1. chalcopyrite ZnSnP2 (space group I-42d): PBEsol median energy of the optical transitions 3.739 eV
2. Sn3Si3N8 (space group Pm): r2SCAN median energy of the optical transitions 8.342 eV